DFT results

wurtzite boron monophosphide by r2SCAN → heat of formation -0.5 eV/atom [measured: BP (phase not stated): formation enthalpy -27.6 kcal/mol (298 K, crystalline, fluorine bomb calorimetry)]
RhAgAuZn3 (I4/mmm) by HSE06 → computed E_gap 0.0 eV
RbGaP(010) surface (No. 12), 7.9 Å thin film by N12-SX → ionization potential 2.4 eV
ordered Hg0.4Zn0.1Cd0.5S0.6Te0.4 (No. 8) by r2SCAN+SOC (remark: doubtful: it includes the strain energy of another functional's geometry) → Hg2Cd3S3Te2–Hg2Zn3S3Te2 mixing energy (R3m endmembers as reference) -10.54 meV per atom
Rh2AgSn2, slab cut parallel to the (100) plane, ~11 Å thick, indexed on the ordered crystal's axes, outermost Rh replaced by Co by HSE06 → net magnetization 0.2 μB/atom
MgZn5Se4Te2(10-10) surface (No. 157), 6.2 Å thin film by PET-OMAD-S (machine-learned potential) → surface energy γ 0.3 J/m2
La6As2P3S (No. 12), neutral V_As, 36-atom supercell by PBEsol → DOS within ~0.4 eV of EF 0.363 states/eV per atom
TaTi5C4Si2 (No. 164), neutral V_Ta, 48-atom supercell by r2SCAN+SOC → DOS within ~0.4 eV of EF 0.296 states/eV per atom